DFT results

## Sr2ZrRuO6 in C2/m, #12
DFT-PBE results
mean Sr–neighbor distance (8 nearest neighbors): 2.617 Å